compound; symmetry; case; method; electronic density of states near the Fermi level (within about 0.4 eV) [states/eV per atom]; spin polarisation in the vicinity of the Fermi level [%]; cell spin magnetic moment [Bohr magnetons]; maximum site-projected spin moment [Bohr magnetons]
MnAu₂Ga; No. 47; Ga_Mn⁰ center, calculated in a cell of 32 atoms; PBEsol; 0.471; -6.60; 3.768; 3.773